- KZnP (space group P6₃/mmc, hexagonal): r²SCAN (remark: without LO-TO splitting) highest-frequency Γ mode without LO–TO splitting 331 cm-1